DFT results

Al(CH3CH(CH2)CH3)I2 adsorbed on Al/Cu-terminated η2-CuAl(001) (axes b < c < a); detailed balance with unit sticking on r2SCAN+rVV10//rev-vdW-DF2 (remark: the same calculation in rev-vdW-DF2 missed its lab check on binding energies); log10 of the desorption rate constant in s⁻¹ (200 °C) -8.6; log10 of the desorption rate constant in s⁻¹ (300 °C) -3.9; log10 of the desorption rate constant in s⁻¹ (400 °C) -0.7